First-principles data

Crystal & System & Theory & Remark & avg. bond length (cation layer no. 1 from the +P surface) [angstrom] & avg. bond length (cation layer no. 2 from the +P surface) [angstrom] & avg. bond length (cation layer no. 3 from the +P surface) [angstrom] & avg. bond length (cation layer no. 4 from the +P surface) [angstrom] & avg. bond length (cation layer no. 5 from the +P surface) [angstrom] & avg. bond length (cation layer no. 6 from the +P surface) [angstrom] \\
\hline
polar o-phase (Pca21) Hf0.5Zr0.5O2 (101) film with 8 layers of metal ions and vacuum on both sides & polarization parallel to c, Hf and Zr on alternate planes, +1.5% in-plane biaxial strain, 1 × (OH⁻ added at the polarization's positive face, H⁺ added at its negative face) per 38 Å² cell & r2SCAN+rVV10 & not checked against measurements & 2.091 & 2.126 & 2.147 & 2.147 & 2.149 & 2.146 \\